Computed values

Si impurity at the Σ9 (114)[1-10] symmetric tilt grain boundary in body-centered cubic W, replacing tungsten 2.0 Å from the grain-boundary plane, one solute atom for every 0.85 nm² by r2SCAN (remark: this method missed its lab check) → segregation energy from a substitutional site in bulk W (negative if bound) -0.57 eV